compound  case  method  remark  result
α-cristobalite SiO₂(101) with single silanols (one OH per surface Si) at 4.9 per nm²  reaction O-Ni(iPr-amd)* + H2 → O-NiH* + HiPr-amd (co-reactant's ligand exchange; following O-H* + Ni(iPr-amd)2 → O-Ni(iPr-amd)* + HiPr-amd; the grafted Ni is bonded to one O and one OH of the surface; iPr-amd = N,N'-diisopropylacetamidinato), periodic surface cell, 1.63 nm²  RPBE//r2SCAN+rVV10  r2SCAN+rVV10 missed its lab check on barriers; a spin crossing wasn't calculated; the reference surface isn't in its lowest form; the reference surface relaxed to a lower form; the saddle may be that of another motion  apparent activation energy (TS relative to the separated reactants) 0.82 eV; barrier for the back reaction of the adsorbed products 1.36 eV; effective energy barrier including the desorption step (largest climb from any state to any later state) 1.02 eV
amorphous silicon oxycarbide with 9% C and no H (modelled as Si42C10O64)  reaction Si-O + CH3OH → Si-OCH3 + H-O of one molecule with one Si-O bond, at one 1.67 Å bond picked as typical, with the attacked Si bonded to 3 O and 1 C, and the leaving O to 2 Si at an angle of 131° to the bond  PBE0-D3(BJ) on r2SCAN+rVV10 geometries  barely checked against measurements; the glass is a bond-switching model; probably about 0.2 eV too low, to judge by coupled cluster on molecules  reaction barrier measured from the free molecule and the empty glass 1.82 eV
a-As₂Se₃  reaction As-Se + NH3 → As-NH2 + H-Se of one molecule with one As-Se bond, one scissile bond of 2.46 Å selected for a low-lying transition state, with 3 Se around the target As and 2 As around the leaving Se, whose other bond is at 91° to it  rev-vdW-DF2 on r2SCAN+rVV10 geometries  barely checked against measurements; a learned potential made the glass; probably about 0.2 eV too low, to judge by coupled cluster on molecules  reaction barrier measured from the free molecule and the empty glass 0.82 eV; E_a (from the molecule's lowest state next to the bond) 1.10 eV